DFT results

* CuHgInTe3 in Cm, neutral Cu antisite on the Te site (next to 1 Cu, 1 Hg and 2 In), 36 atoms per supercell: HSE06 calculated highest occupied to lowest unoccupied eigenvalue gap 0.000 eV
* Pt2Ge in P31m, Rh at the Ge position (site 1 of 2), sublattice concentration 1/9: r2SCAN energy of substitution 2.48 eV